DFT results

| crystal | case | method | mean length of its Ti-N bonds to the surface before the kick [angstrom] | Ti-H bond length within the group before the kick [angstrom] | net Bader charge on the group before the kick [e] | QTAIM charge of the kicked Ti atom prior to the kick [e] | mean partial charge from Bader analysis on the nitrogen attached to it before momentum transfer [e] |
|---|---|---|---|---|---|---|---|
| bare TiN(100) + 2.8 H/nm² | recoil ejection of TiH from the surface, kick along the outward normal to the group TiH as a whole, which has 5 Ti-N bonds to the surface and whose Ti lies 1.74 Å below the highest atom, 0.71 nm² cell at 0 K | r2SCAN | 2.16 | 1.74 | 1.34 | 1.84 | -1.71 |